Simulation summary

Crystal  Symmetry  System  Functional  Remark  Result
cubic BaPbO3  -  (110) face  r²SCAN+rVV10  -  surface energy 1.1 J/m2
CdC6O4N2H2  P21/c  -  HSE06 hybrid DFT  -  theoretical band gap 4.2 eV
Tl9NdTe6  I4/m  -  r²SCAN+rVV10  -  volume 33 Å³/atom
ScU4N5  I4/mmm  -  r2SCAN meta-GGA  the magnetic order is undecided  largest atomic moment 1.42 μB; magnetisation 0.00 T; size of the spin polarisation at Fermi level 0.00 %; lead of parallel spins over the best other order -3 meV per magnetic atom
Ge4Se9  Pca21  antimony replacing germanium  r²SCAN+rVV10, against HSE06's band edges  -  defect's donor level, below the conduction-band bottom 1.36 eV; defect's acceptor level, above the valence-band top 1.41 eV; defect's deepest level, from the nearer band edge 0.91 eV; peak of the defect's emission 0.82 eV; defect's classical barrier to capture 0.31 eV
Eu2RuH6  Fm-3m  -  r2SCAN meta-GGA  -  formation energy -0.7 eV/atom
ZnRe2O8  P-3m1  -  rev-vdW-DF2  -  volume 16 Å³/atom
Y3ZnC3  P4/mmm  -  r²SCAN+D4  -  volume 17 Å³/atom